Simulation summary

| crystal | symmetry | system | method | remark | result |
|---|---|---|---|---|---|
| dimerized (100) face of Si0.5Ge0.5, each dimer carrying OH on its silicon atom and H on its germanium atom, with the OH groups zigzagging from side to side along the row | - | Al atom (in C4H10Al; bonded to 2 C, and to O of the surface) of reacted AlEt3 (split into C4H11AlO (with OH from the slab, with no bond to the surface) and C2H5 (on Si)), at a coverage of 0.82/nm² | r²SCAN on r²SCAN+rVV10 geometries | one random arrangement of the alloy; other products may be lower | Bader charge of Al (ground state) 2.28 e; Bader charge of Al (with the core hole, counting its charge) 2.33 e; adsorbate's gain of Bader electrons with the core hole (which overstates the charge transfer) 0.27 |
| silicon | Fd-3m, cubic | V interstitial at the 90° Shockley partial dislocation, Burgers vector 1/6⟨112⟩, line along ⟨110⟩, glide plane (111), core structure: glide set, with the single-period reconstruction, one defect per 15.4 Å of line | DFT (r2SCAN) | - | distance from V to its nearest atom (at the core, charge +1) 2.42 Å; Löwdin charge of V (at the core, charge +1) 0.66 e; Hirshfeld moment of V (at the core, charge +1) 1.83 μB; distance of its best site from the core's centre (charge +1) 3.2 Å; excess Voronoi volume of its best site in the clean core (charge +1) 0.9 % |
| CoCl2(10-14) with an extra CoCl2 formula unit | - | reaction Co* + 2 Cl* + 2 CH3OH(g) → Co(OCH3)2(g) + 2 HCl(g) at the added Co atom (originally bonded to 4 Cl), simulation cell with a 1.49 nm² cross-section parallel to the surface | r²SCAN+rVV10 | this method missed its lab check on which materials etch | overall reaction energy per atom removed 2.85 eV |
| boron nitride | F-43m, cubic | C_i, charge state -1, 1 unpaired electron, free-carrier scattering neglected, defect concentration 1 × 10²⁰ cm⁻³, T = 300 K, RTA | HSE06 (partly with r²SCAN force constants) + T-matrix and Boltzmann transport | the same calculation in r2SCAN missed its lab check on dopants that give free carriers; the defect's scattering is probably a little low; leaves out scattering by the defect's spin or reorientation; from a small supercell, whose images affect the defect strongly | phonon frequency (below which 50% of the heat is carried) 6.2 THz; phonon mean free path (below which 50% of the heat is carried) 490 nm |
| interstitial O near the Si(001)/HfO2 interface | - | 0.6 Å into the Si from interface 1, the upper (001) face of Si against HfO2, bonded to 2 Si at charge 0, bonded to 1 Hf + 1 Si at charge -2 | hybrid DFT (HSE06) | one site in one model | net spin moment (charge state 0) 0.00 μB; length of the O atom's shortest bond, to Si (charge state 0) 1.613 Å; intrinsic atomic orbital (IAO) charge of the O atom (charge state 0) -0.90 e |
| pristine rhodium (111) substrate | - | N atom (in C4H10NSi; bonded to 2 C and Si) of reacted SiH3(NEt2) (split into C4H10NSi (on Rh) and 3 × H (on Rh)), at a coverage of 1.01/nm² | r²SCAN ΔSCF on r²SCAN+rVV10 geometries | not checked against measurements; other products may be lower | core-level N 1s binding-energy shift (relative to N bonded to 2 C and Si in gaseous SiH3(NEt2), after adding the adsorbate-free surface's work function) -0.77 eV; initial-state part of the N 1s shift (relative to N bonded to 2 C and Si in gaseous SiH3(NEt2), after adding the adsorbate-free surface's work function) 1.56 eV; final-state (screening) part of the N 1s shift (relative to N bonded to 2 C and Si in gaseous SiH3(NEt2), after adding the adsorbate-free surface's work function) -2.33 eV |
| reaction Al(C2H5)* → Al* + C2H5* on Al-terminated Al3Ti(110) precovered with 10.7 C per nm² | - | 1.4 nm² of surface per periodic cell | harmonic transition-state theory on RPBE//rev-vdW-DF2 | the surface itself rearranges; the layer rearranges into a lower form than its reference; the layer has a lower arrangement that the search missed; may include a further rebuilding of the surface | log10 of the backward rate constant in s⁻¹ (300 °C, per site at unit coverages) 5.2 |
| the reaction Ru(Me-amd)2(CO)2* → Ru(Me-amd)(CO)2* + Me-amd* on Al-terminated RuAl(100) precovered with 1.9 CH3CH(CH2)CH3 per nm² | - | 1.61 nm² cell, Me-amd: N,N'-dimethylacetamidinate | RPBE//rev-vdW-DF2 | the barrier may be far too high, as the path may not begin at the reactant's lowest pose; the clean surface was searched harder than the layer; DFT didn't follow the whole path; the clean surface's value is doubtful; it binds differently on the clean surface | energy of the transition state less that on the clean surface, both relative to the gas 0.43 eV |
| monoclinic hafnium oxide | P21/c, monoclinic | Sr_Hf-Li_i pair, charge -1, atom: Li with 5 O at 1.84 to 2.12 Å and 2 Hf at 2.43 to 2.56 Å, part of the defect | HSE06 ΔSCF on r²SCAN geometries | such values missed their lab check, which had only other elements | core-level Li 1s binding-energy shift (relative to Li on Hf's site at charge -3) 0.48 eV |
| otherwise clean GaN(10-10) | - | reaction Cl* + H* → HCl(g) (recombinative desorption) at two top atoms that face each other across a trough (Ga-Cl and N-H), 1.32 nm² cell | rev-vdW-DF2//r²SCAN+rVV10 | r2SCAN+rVV10 missed its lab check on barriers; no saddle was found | activation barrier 2.62 eV |
| Al substituting for the C atom at a dangling-bond site (three Si back bonds) near the interface between SiO2 and the polar faces of 4H-SiC | - | depth 0.9 Å in the 4H-SiC, SiO2 on C-face (000-1), interface 2 | hybrid DFT (HSE06) | one site in one model; includes a wider rearrangement of the stack; its depth differs with its charge; this method missed its lab check | transition level above valence band of 4H-SiC (+4/+2) 0.56 eV; transition level above valence band of 4H-SiC (+2/+1) 1.46 eV; transition level above valence band of 4H-SiC (+1/0) 1.59 eV |
| InGaZnO4 in a low-density amorphous state at 5.24 g/cm³ | - | O atom (bonded to 1 In, 1 Ga and 1 Zn; to 1 In, 1 Ga and 2 Zn without the defect; 3.38 Å from the defect) at interstitial H (charge +1; as a hydroxyl; nearest metals Zn at 2.4 Å, Zn at 2.4 Å, Zn at 2.7 Å, In at 2.8 Å and Ga at 2.9 Å) | DFT (r2SCAN) | not checked against measurements; a learned potential made the glass; includes a lasting rearrangement of the glass; without the cell's charged background, about 0.2 eV higher per unit of positive charge; with the core hole its sign may differ | initial-state O 1s binding-energy shift (relative to its element's mean in the defect-free film) 0.04 eV; initial-state O 1s binding-energy shift (relative to the same atom without the defect) -0.05 eV |
| aqueous oxidation of a corner SiF-Si linkage in an H-terminated 10-atom Si cluster that represents the (111) surface, by H2O2 in the presence of NH3 | - | extra explicit H2O: 3, etchant: 1 M and preassociated, oxidation: multistep | r²SCAN-D4/SMD//B3LYP-D4 | this method missed its lab check | Gibbs energy of the reactant complex relative to the separated reactants (25 °C) 28.6 kJ/mol; Gibbs energy of the first transition state relative to the separated reactants (Si-O forms and H transfer, 25 °C) 34.3 kJ/mol; Gibbs energy of the intermediate relative to the separated reactants (adduct, 25 °C) 18.4 kJ/mol; Gibbs energy of the second transition state relative to the separated reactants (Si-O forms, Si-Si breaks, O-O breaks and H transfer, 25 °C) 1.1 kJ/mol; Gibbs energy of the product complex relative to the separated reactants (25 °C) -474.6 kJ/mol |
| monoclinic (P21/c) Hf0.5Zr0.5O2 with Na on 6.25% of the cation sites and compensating vacancies on 4.69% of the O sites | - | stress-free, one quasi-random Hf15Zr15Na2O61 cell | DFT (PBEsol) | - | mean static permittivity (at fixed strain) 18.5; lowest principal static permittivity (at fixed strain) 15.8; middle principal static permittivity (at fixed strain) 19.4; highest principal static permittivity (at fixed strain) 20.2 |
| 4H-silicon carbide | P63mc, hexagonal | Cl_C-P_Si pair, 4H polytype, charge -1, spin 1/2, on the hexagonal site of C and the quasi-cubic site of Si, about C1 symmetry, nucleus: C with 4 Si at 1.84 to 1.89 Å, 1.84 Å from the atom with the most spin | hybrid DFT (HSE06) | rough, as it's sensitive to the k-mesh | principal ¹³C hyperfine value (smallest in size) 19.2 MHz; principal ¹³C hyperfine value (middle in size) 19.4 MHz; principal ¹³C hyperfine value (largest in size) 27.7 MHz; core-polarization part of the isotropic ¹³C hyperfine coupling -1.46 MHz |
| amorphous InGaO_x (In/Ga = 1/5) | - | Ga atom (bonded to 5 O; to 4 O without the defect; 3.36 Å from the defect) at an O vacancy holding one H (charge +1; as H on metal; the missing O was bonded to 3 Ga; nearest metals Ga at 1.8 Å, Ga at 2.0 Å, Ga at 2.1 Å, Ga at 3.1 Å and Ga at 3.6 Å) | DFT (r2SCAN) | not checked against measurements; a learned potential made the glass; without the cell's charged background, about 0.2 eV higher per unit of positive charge; with the core hole its sign may differ | initial-state Ga 1s binding-energy shift (relative to its element's mean in the defect-free film) 0.10 eV; initial-state Ga 1s binding-energy shift (relative to the same atom without the defect) -0.05 eV |